Computed values

DFT-HSE06 gives TlP5 [Pmc21] a thermal-conductivity-weighted median phonon mean free path at 300 K from HSE06 BTE calculations of 3.8 nm, an average lattice thermal conductivity without isotope scattering at 300 K from the Boltzmann transport equation using HSE06 of 0.72 W/(m·K), a proportion of heat-carrying phonon scattering due to 4-phonon interactions at 300 K (Peierls-Boltzmann equation, HSE06 hybrid functional) of 23.0 % and a HSE06 gain in phonon thermal conductivity at 300 K on removing isotope scattering of 0 %.

DFT-HSE06 predicts that CsNiFeF6 [Imma] has a thermal-conductivity-weighted median phonon mean free path at 300 K from HSE06 BTE calculations of 1.5 nm and a proportion of heat-carrying phonon scattering due to 4-phonon interactions at 300 K (Peierls-Boltzmann equation, HSE06 hybrid functional) of 22.3 %.